First-principles data

* rhombohedral Cm2SeF4 (R-3m, #166): r2SCAN n(F 2p) per atom summed over filled states 5.5, occupied F 2p band center relative to the valence band maximum -5.16 eV
* orthorhombic GaMnBiO5 (Pbam, #55): r²SCAN+U n(Bi 6s) per atom summed over filled states 1.8, occupied Bi 6s band center relative to the valence band maximum -8.22 eV, n(Bi 6p) per atom summed over filled states 1.2, occupied Bi 6p band center relative to the valence band maximum -4.24 eV, n(Mn 3d) per atom summed over filled states 4.8, occupied Mn 3d band center relative to the valence band maximum -4.67 eV
* rhombohedral CaBa2SbO6 (R-3, #148): r2SCAN n(Ba 5p) per atom summed over filled states 5.9, mean energy of the filled barium 5p states measured from the Fermi level -10.63 eV, n(Sb 5s) per atom summed over filled states 0.6, mean energy of the filled antimony 5s states measured from the Fermi level -6.92 eV, n(Sb 5p) per atom summed over filled states 1.0, mean energy of the filled antimony 5p states measured from the Fermi level -3.76 eV
* KNa2PuCl6 (R3): r²SCAN+U n(K 3p) per atom summed over filled states 6.0, occupied K 3p band center relative to the valence band maximum -12.62 eV, n(Pu 6d) per atom summed over filled states 1.8, n(Pu 5f) per atom summed over filled states 5.2, occupied Pu 5f band center relative to the valence band maximum -0.54 eV, n(Cl 3p) per atom summed over filled states 5.6
* LaMg7Zn5 (Imm2): r2SCAN n(La 5d) per atom summed over filled states 3.5, mean energy of the filled lanthanum 5d states measured from the Fermi level -1.54 eV, n(La 4f) per atom summed over filled states 0.1, mean energy of the filled lanthanum 4f states measured from the Fermi level -1.11 eV, n(Zn 3d) per atom summed over filled states 10, mean energy of the filled zinc 3d states measured from the Fermi level -7.54 eV
* triclinic C26H6F4N4S4 (P-1, #2): r²SCAN+rVV10 n(S 3p) per atom summed over filled states 3.7, occupied S 3p band center relative to the valence band maximum -3.76 eV, n(F 2p) per atom summed over filled states 5.0, occupied F 2p band center relative to the valence band maximum -6.97 eV
* C8H12MnN10O2 (Cc): r²SCAN+rVV10 n(N 2p) per atom summed over filled states 3.1, occupied N 2p band center relative to the valence band maximum -5.33 eV, n(H 1s) per atom summed over filled states 0.6, occupied H 1s band center relative to the valence band maximum -6.14 eV
* Mg3B7O13F boracite: r2SCAN n(B 2p) per atom summed over filled states 1.1, occupied B 2p band center relative to the valence band maximum -5.50 eV, n(O 2p) per atom summed over filled states 5.0, occupied O 2p band center relative to the valence band maximum -3.27 eV, n(F 2p) per atom summed over filled states 5.8, occupied F 2p band center relative to the valence band maximum -3.98 eV
* TiNi2ZnAl4 (I4/mmm): r2SCAN n(Ti 3d) per atom summed over filled states 3.3, mean energy of the filled titanium 3d states measured from the Fermi level -1.38 eV, n(Ni 3d) per atom summed over filled states 8.9, mean energy of the filled nickel 3d states measured from the Fermi level -2.43 eV, n(Zn 3d) per atom summed over filled states 9.9, mean energy of the filled zinc 3d states measured from the Fermi level -7.46 eV
* cubic Zn2NiTi (F-43m, #216): r2SCAN n(Ti 3d) per atom summed over filled states 3.4, mean energy of the filled titanium 3d states measured from the Fermi level -1.74 eV, n(Ni 3d) per atom summed over filled states 8.9, mean energy of the filled nickel 3d states measured from the Fermi level -1.94 eV, n(Zn 3d) per atom summed over filled states 9.9, mean energy of the filled zinc 3d states measured from the Fermi level -7.47 eV
* hexagonal CuY3GeSe7 (P63, #173): r2SCAN n(Y 4d) per atom summed over filled states 1.8, n(Cu 3d) per atom summed over filled states 9.7, occupied Cu 3d band center relative to the valence band maximum -1.76 eV, n(Ge 4s) per atom summed over filled states 1.3, occupied Ge 4s band center relative to the valence band maximum -9.72 eV, n(Ge 4p) per atom summed over filled states 2.2
* GdMnTeO6 (C2/c): r²SCAN+U n(Gd 5d) per atom summed over filled states 1.0, occupied Gd 5d band center relative to the valence band maximum -4.30 eV, n(Gd 4f) per atom summed over filled states 7.1, occupied Gd 4f band center relative to the valence band maximum -3.89 eV, n(Mn 3d) per atom summed over filled states 4.9, occupied Mn 3d band center relative to the valence band maximum -3.96 eV